Relaxed structures from a DFT study of a Si dangling bond (backed by two Si and one O) near the interface of HfSiO4 on Si(001)

They can include metastable forms and reference structures, such as a clean host or a free molecule. Learned potentials proposed many of the starting structures, and made any amorphous part.

A reaction's end (H5Hf19O88SSi123, net moment 1 μB), relaxed in HSE06:
236
Lattice="10.8885 0 0 0 10.8885 0 -1.2979 0.0441 32.6726" pbc="T T T"
O 3.606 6.834 0.103
O 9.296 1.431 0.173
O 1.305 3.914 0.204
Si 0.301 5.206 0.53
Si 4.828 5.79 0.465
Si 5.676 10.2 0.504
Si 10.379 0.34 0.729
Si 8.152 2.496 0.668
Si 2.549 7.935 0.74
Si 7.48 8.631 0.678
H 4.86 2.174 0.836
Si 2.283 2.987 1.123
Si 6.566 1.21 1.844
Si 9.368 4.172 1.778
Si 6.474 6.859 1.832
Si 3.867 9.512 1.894
Si 9.219 9.58 1.944
Si 3.908 4.281 2.119
Si 1.129 6.745 2.11
Si 1.046 1.353 2.153
Si 7.927 5.489 3.121
Si 5.255 2.688 3.239
Si 10.606 2.859 3.348
Si 5.151 8.142 3.318
Si 10.585 8.184 3.268
Si 2.525 10.862 3.298
Si 7.911 0.02 3.365
Si 2.506 5.52 3.516
Si 3.846 1.386 4.632
Si 6.622 4.1 4.556
Si 9.217 6.824 4.602
Si 1.112 9.523 4.623
Si 9.265 1.437 4.67
Si 1.103 4.114 4.749
Si 6.522 9.526 4.665
Si 3.864 6.878 4.796
Si -0.236 0.036 5.95
Si 5.178 0.025 5.994
Si 2.476 2.714 6.011
Si 7.915 2.78 6.002
Si 5.253 5.434 5.973
Si 10.591 5.501 5.994
Si 7.891 8.166 5.992
Si 2.448 8.229 6.051
Si 6.547 1.397 7.327
Si 3.854 4.098 7.32
Si 1.075 6.843 7.349
Si 9.279 9.556 7.298
Si 1.106 1.362 7.364
Si 9.269 4.128 7.372
Si 6.56 6.803 7.376
Si 3.816 9.584 7.389
Si 7.912 0.017 8.645
Si 2.468 5.468 8.641
Si 2.456 0.033 8.743
Si -0.256 2.745 8.694
Si 5.197 2.75 8.677
Si 7.914 5.464 8.74
Si -0.272 8.211 8.678
Si 5.177 8.181 8.699
Si 3.849 1.412 10.046
Si 9.239 1.374 10.027
Si 1.132 4.117 10.023
Si 3.791 6.819 10.043
Si 6.567 9.552 10.033
Si 6.53 4.095 10.073
Si 9.276 6.86 10.055
Si 1.083 9.532 10.065
Si 5.208 0.038 11.374
Si 7.868 2.699 11.412
Si 2.514 2.789 11.384
Si -0.229 5.49 11.36
Si 5.156 5.474 11.4
Si 2.44 8.167 11.423
Si 7.905 8.195 11.418
Si -0.302 10.897 11.372
Si 1.12 1.383 12.618
Si 9.266 4.119 12.645
Si 3.851 9.56 12.702
Si 6.505 1.355 12.837
Si 3.848 4.127 12.822
Si 1.087 6.805 12.813
Si 6.509 6.835 12.752
Si 9.246 9.562 12.794
Si -0.217 2.758 13.908
Si 2.46 0.044 13.981
Si 7.868 5.402 14.018
Si -0.307 8.174 14.145
Si 5.183 8.248 14.122
Si 5.168 2.745 14.224
Si 2.483 5.478 14.19
Si 7.859 10.863 14.2
Si 9.329 1.451 15.274
Si 1.065 4.038 15.396
Si 9.098 6.824 15.408
Si 1.168 9.567 15.372
Si 3.678 1.382 15.488
Si 6.62 4.077 15.548
Si 3.872 6.876 15.527
Si 6.527 9.493 15.671
Si -0.112 0.196 16.573
Si -0.495 5.298 16.554
Si 5.64 5.876 16.682
Si 8.366 2.969 16.768
Si 2.745 8.527 16.796
Si 4.897 10.787 16.81
Si 2.017 2.444 16.861
Si 7.331 7.543 16.86
O 9.37 4.199 17.219
O 0.913 1.269 17.348
O 3.845 9.642 17.517
H 10.007 10.332 17.593
O 0.311 6.175 17.657
O 5.344 0.813 18.103
O 8.201 2.057 18.083
H 5.263 5.518 18.071
O 2.362 2.981 18.349
O 2.075 8.205 18.258
O 7.633 7.534 18.477
Hf 0.574 7.169 19.279
O 3.136 0.646 19.61
Si 4.766 1 19.592
O -0.348 0.453 19.818
O 9.9 8.558 19.756
Hf 8.809 1.729 19.937
Hf 1.501 2.1 19.948
Hf 3.181 9.415 19.851
O 9.799 5.887 19.996
O -0.139 3.254 20.135
O 4.134 7.735 20.074
O 5.067 2.449 20.215
O 4.311 5.053 20.24
O 7.479 0.396 20.295
O 1.928 6.261 20.306
Hf 8.232 7.293 20.337
O 1.254 9.231 20.299
O 8.309 3.643 20.44
Si -0.246 9.845 20.48
O 5.176 10.538 20.461
Si 9.7 4.39 20.704
Si 3.493 6.378 20.717
Si 4.216 3.622 20.984
O 2.681 3.167 21.071
O 7.565 8.983 21.252
Si 6.596 10.361 21.422
O 7.034 6.229 21.647
O 1.354 0.949 21.871
O 3.142 9.76 22.041
O -0.64 9.899 22.04
O 9.3 1.652 22.102
O 9.942 4.732 22.278
O 3.595 6.589 22.296
O 9.267 7.358 22.338
O 4.878 3.88 22.478
O 6.885 0.553 22.645
O 5.708 9.237 22.597
Si 2.628 0.289 22.695
O 3.789 1.346 22.924
Si 7.986 1.656 23.111
Si 9.636 6.03 23.203
Hf 7.314 7.994 23.167
Hf -0.22 0.39 23.286
Hf 6.536 5.037 23.296
Hf 4.099 8.194 23.317
O 7.299 3.093 23.354
O 5.711 6.953 23.874
O 8.229 5.883 24.037
O 2.037 7.994 23.997
O 1.808 10.891 24.08
Hf 4.548 2.683 24.167
O 0.018 6.172 24.166
O 8.867 0.973 24.338
O 7.812 9.102 24.66
Si 1.317 6.81 24.855
O -0.276 10.012 24.933
O 5.654 1.325 25.007
O 5.607 4.381 25.154
O 2.432 5.672 25.182
O 3.907 9.168 25.198
O 3.001 3.125 25.314
Hf 1.682 9.425 25.691
Hf 8.817 10.295 25.779
Si 2.521 4.403 26.18
O 0.942 7.662 26.178
Si 5.872 1.099 26.564
Si 4.471 9.273 26.717
O 7.389 0.635 26.914
O 9.763 1.152 26.936
O 1.059 4.295 26.894
O 4.988 10.753 27.048
O 5.604 8.186 27.11
Hf 5.689 4.424 27.179
O 1.126 10.583 27.209
O 5.627 2.497 27.304
O 3.58 4.625 27.421
O 8.948 9.163 27.41
O 3.13 9.115 27.587
O 7.593 4.734 27.734
Si 0.139 0.744 27.792
O 1.074 1.996 28.305
Hf 8.351 1.081 28.664
Hf 0.557 4.103 28.723
O 5.15 6.142 28.668
Si 5.758 7.651 28.655
O 9.532 3.211 28.849
Si 8.441 8.879 28.905
Si 8.61 4.596 28.979
O 7.345 7.676 29.013
O 3.504 0.828 29.057
O -0.959 5.606 29.066
O -0.648 0.297 29.171
Si 2.249 1.684 29.47
O 7.814 10.252 29.475
O 5.216 3.794 29.599
O 1.583 5.706 29.636
O 4.876 8.555 29.644
Hf 3.656 5.031 29.703
Hf 3.324 9.769 29.694
O 7.149 2.066 29.796
O 2.347 3.305 29.757
O -1.119 8.488 29.832
O 1.594 8.783 29.956
O 7.699 4.539 30.326
Hf 0.152 6.982 30.422
O 1.497 0.683 30.524
Si 6.532 3.386 30.454
Hf 0.133 10.072 30.718
O 3.904 5.333 31.618
O 3.815 10.296 31.635
O -0.894 6.009 31.76
O 6.144 3.171 32.001
H 6.616 8.279 31.983
O 0.387 8.399 32.067
O -0.993 10.789 32.1
H 2.634 0.927 32.295
S 2.672 2.27 32.464

A reaction's end (H5Hf19O88SSi123, net moment 1 μB), relaxed in HSE06:
236
Lattice="10.8885 0 0 0 10.8885 0 -1.2979 0.0441 32.6726" pbc="T T T"
O 1.299 3.871 0.132
O 3.592 6.813 0.107
O 9.27 1.425 0.178
Si 4.826 5.787 0.445
Si 5.693 10.214 0.438
Si 0.299 5.149 0.466
H 2.949 10.605 0.484
Si 8.12 2.49 0.649
Si 10.377 0.345 0.712
Si 2.497 7.883 0.715
Si 7.49 8.646 0.651
Si 2.394 2.927 0.915
Si 3.644 9.738 1.57
Si 9.355 4.162 1.745
Si 6.497 1.226 1.784
Si 6.474 6.878 1.792
Si 9.219 9.583 1.929
Si 1.089 1.395 2.07
Si 3.885 4.247 2.051
Si 1.095 6.689 2.083
Si 7.912 5.487 3.097
Si 5.225 2.688 3.189
Si 10.578 8.165 3.244
Si 7.887 0.052 3.306
Si 10.62 2.851 3.296
Si 5.168 8.167 3.282
Si 2.48 10.874 3.298
Si 2.511 5.494 3.476
Si 6.595 4.091 4.521
Si 3.83 1.392 4.607
Si 9.263 1.44 4.621
Si 9.2 6.82 4.581
Si 1.091 9.513 4.609
Si 6.516 9.559 4.626
Si 1.095 4.11 4.717
Si 3.849 6.898 4.734
Si 10.63 0.037 5.939
Si 5.239 5.447 5.946
Si 5.166 0.034 5.983
Si 2.46 2.715 6.004
Si 7.912 2.782 5.974
Si 10.585 5.497 5.981
Si 2.443 8.226 6.037
Si 7.871 8.176 5.97
Si 6.543 1.404 7.311
Si 3.839 4.11 7.304
Si 1.069 6.841 7.337
Si 9.26 9.559 7.289
Si 1.091 1.361 7.355
Si 9.257 4.127 7.359
Si 6.543 6.812 7.357
Si 3.808 9.586 7.377
Si 7.898 0.022 8.649
Si 2.458 5.471 8.648
Si 2.446 0.034 8.741
Si -0.27 2.745 8.697
Si 5.19 2.76 8.669
Si 7.902 5.469 8.731
Si -0.281 8.212 8.674
Si 5.166 8.186 8.703
Si 3.841 1.418 10.04
Si 9.227 1.376 10.031
Si 1.122 4.117 10.026
Si 3.782 6.823 10.047
Si 6.556 9.556 10.038
Si 6.521 4.101 10.071
Si 9.266 6.861 10.051
Si 1.073 9.534 10.066
Si 5.196 0.044 11.38
Si 7.858 2.705 11.417
Si 2.507 2.791 11.39
Si -0.24 5.493 11.365
Si 5.149 5.477 11.407
Si 2.429 8.171 11.431
Si 7.898 8.197 11.423
Si -0.309 10.9 11.38
Si 1.114 1.385 12.625
Si 9.257 4.122 12.652
Si 3.841 9.565 12.71
Si 6.495 1.36 12.842
Si 3.84 4.13 12.828
Si 1.078 6.806 12.818
Si 6.503 6.837 12.759
Si 9.239 9.564 12.799
Si -0.224 2.762 13.917
Si 2.452 0.047 13.992
Si 7.861 5.404 14.029
Si 5.176 8.251 14.129
Si 5.161 2.75 14.233
Si 2.476 5.481 14.198
Si -0.315 8.174 14.151
Si 7.85 10.866 14.203
Si 9.318 1.454 15.276
Si 1.06 4.041 15.406
Si 9.091 6.827 15.415
Si 1.16 9.564 15.377
Si 3.674 1.387 15.495
Si 3.865 6.881 15.534
Si 6.615 4.079 15.56
Si 6.523 9.496 15.675
Si -0.126 0.192 16.571
Si -0.497 5.307 16.565
Si 5.634 5.881 16.69
Si 8.364 2.969 16.781
Si 2.739 8.533 16.808
Si 4.895 10.791 16.814
Si 2.009 2.442 16.87
Si 7.328 7.548 16.871
O 9.366 4.205 17.22
O 0.904 1.264 17.326
O 3.845 9.645 17.506
H 9.993 10.333 17.594
O 0.31 6.188 17.658
O 5.347 0.812 18.104
O 8.209 2.054 18.09
H 5.254 5.521 18.077
O 2.068 8.215 18.264
O 2.349 2.973 18.357
O 7.634 7.541 18.48
Hf 0.576 7.175 19.293
O 3.141 0.649 19.611
Si 4.772 1.002 19.597
O -0.337 0.454 19.825
O 9.905 8.566 19.762
Hf 3.185 9.424 19.889
Hf 8.818 1.727 19.953
Hf 1.51 2.106 19.983
O 9.805 5.89 19.997
O -0.128 3.262 20.146
O 4.14 7.739 20.066
O 5.073 2.455 20.207
O 4.321 5.057 20.235
O 7.481 0.401 20.3
O 1.937 6.264 20.305
O 1.257 9.225 20.316
O 8.317 3.646 20.437
Hf 8.233 7.297 20.352
Si -0.241 9.848 20.495
O 5.182 10.543 20.469
Si 9.705 4.395 20.709
Si 3.504 6.381 20.716
Si 4.234 3.629 20.988
O 2.696 3.18 21.082
O 7.577 8.992 21.259
Si 6.604 10.365 21.436
O 7.041 6.235 21.646
O 1.371 0.952 21.882
O 3.148 9.762 22.048
O 9.311 1.656 22.104
O -0.631 9.907 22.054
O 9.943 4.738 22.282
O 3.609 6.592 22.293
O 9.277 7.364 22.333
O 4.9 3.882 22.475
O 5.719 9.245 22.599
Si 2.643 0.294 22.712
O 6.904 0.561 22.653
O 3.813 1.345 22.915
Si 8.004 1.663 23.122
Si 9.644 6.04 23.205
Hf 7.331 8.007 23.182
Hf -0.204 0.392 23.31
Hf 6.545 5.042 23.309
Hf 4.115 8.195 23.328
O 7.317 3.102 23.358
O 5.724 6.963 23.881
O 8.236 5.903 24.038
O 2.065 7.985 24.02
O 1.824 10.898 24.094
Hf 4.573 2.678 24.171
O 0.026 6.185 24.163
O 8.892 0.993 24.35
O 7.837 9.132 24.65
Si 1.324 6.809 24.869
O -0.258 10.023 24.947
O 5.672 1.316 25.007
O 5.615 4.384 25.143
O 2.413 5.65 25.195
O 3.933 9.201 25.173
O 3.015 3.109 25.296
Hf 1.705 9.424 25.725
Hf 8.839 10.311 25.803
Si 2.516 4.37 26.179
O 0.941 7.663 26.187
Si 5.886 1.098 26.568
Si 4.484 9.28 26.698
O 7.409 0.653 26.917
O 1.06 4.215 26.891
O 9.791 1.129 26.988
O 5.602 8.172 27.07
O 5.012 10.747 27.054
Hf 5.695 4.421 27.182
O 5.618 2.497 27.295
O 1.118 10.556 27.251
O 3.577 4.606 27.413
O 8.931 9.147 27.404
O 3.118 9.124 27.529
O 7.606 4.7 27.716
Si 0.154 0.716 27.873
O 1.087 1.952 28.423
O 5.156 6.117 28.616
Si 5.738 7.637 28.618
Hf 8.354 1.061 28.69
Hf 0.575 4.043 28.73
O 9.534 3.176 28.865
Si 8.417 8.859 28.897
Si 8.622 4.567 28.963
O -0.948 5.573 29.027
O 7.32 7.658 28.993
O 3.567 0.836 29.1
O -0.669 0.261 29.226
O 7.781 10.227 29.465
Si 2.309 1.655 29.589
O 5.223 3.8 29.58
O 1.587 5.671 29.606
O 4.818 8.516 29.582
Hf 3.648 5.028 29.675
Hf 3.271 9.761 29.691
O 7.142 2.054 29.807
O 2.384 3.305 29.758
O -1.147 8.451 29.815
O 1.565 8.661 29.955
O 7.705 4.533 30.308
O 1.569 0.45 30.438
Si 6.532 3.388 30.438
Hf 0.141 6.945 30.364
Hf 0.125 9.99 30.748
O 3.914 5.338 31.603
O 3.914 10.185 31.566
O -0.92 5.965 31.713
O 6.134 3.191 31.987
H 6.64 8.278 31.966
O 0.31 8.307 32.054
O -1.052 10.758 32.07
S 2.678 2.083 32.392
H 3.444 3.187 32.4
